formula  symmetry  case  method  remark  result
Rh5Y2P2  P4/mmm  tellurium atom occupying a phosphorus lattice site (TeP), 1 in 8  MACE-MPA-0 (machine-learned potential)  -  energy of substitution 2.00 eV
Mn2ScYCSi2(010) slab  Cm  3.7 Å film  r2SCAN meta-GGA  -  E_surf 1.86 J/m^2
Fr2RbLuF6  Fm-3m  -  PET-MAD-S 1.6 (machine-learned potential)  without LO-TO splitting  maximum zone-center phonon frequency (no LO-TO splitting) 481 cm^-1
Ba2AuP  R-3m  (11-20) surface, 4.6 Å film  MACE-MPA-0 (machine-learned potential)  -  E_surf 0.47 J/m^2